DFT results

When orthorhombic CdZn3Se3Te [Pmm2] is calculated with r²SCAN+rVV10 (remark: doubtful: it includes the strain energy of another functional's geometry), the enthalpy of formation is -0.7 eV/atom.
When BaSr2TiSn2O9 [P3m1] is calculated with r²SCAN, the cell volume per atom is 13 Å^3/atom.
When cubic MgGa3 [Pm-3m] is calculated with GGA-PBEsol, the cell volume per atom is 18 Å^3/atom.
We ran r²SCAN on SnVGe2 [Pmc21] (on the lattice of SnSiGe2) and found that its calculated energy gap is 0.0 eV.
We ran HSE on monoclinic La2Fe2Al2C [C2/m] (+1.6% equibiaxial strain in (001)) and found that its calculated energy gap is 0.0 eV.
When tetragonal CaRu2SiGe [I4mm] (in the CaCo2SiGe lattice) is calculated with GGA-PBEsol, the out-of-plane (c-axis) ρλ product is 12.77 10⁻¹⁶ Ω m².
When MgPb2Sn3Te6 [C2/m] is calculated with GGA-PBEsol, the directional harmonic mean hole mass ⟨1/m_h*⟩⁻¹ is 0.136 mₑ.
We ran GGA-PBEsol on half-Heusler ScRhTe (+1.5% equibiaxial strain in (001)) and found that its lowest Γ-point phonon frequency excluding acoustic modes (imaginary reported as negative) is 169.7 cm^-1.
When orthorhombic GeSSe [Pmn2_1] is calculated with HSE06+D3(BJ), the calculated direct gap E_g,dir is 0.804 eV.
We ran optB88-vdW on orthorhombic AgSn4 [Ccce] and found that its DOS near E_F (about ±0.4 eV) is 0.477 states/eV per atom.
When monoclinic Ag2HgGeS2Te2 [C2] (uniaxially strained by -4.5% along [010]) is calculated with r²SCAN (remark: without LO-TO splitting), the highest-frequency Γ mode without LO–TO splitting is 358 cm^-1.
We ran MVS on hexagonal Sc3Co [P6_3/mmc] (in the Sc3Sn lattice) and found that its magnetic moment per atom is 0.0 μB per atom.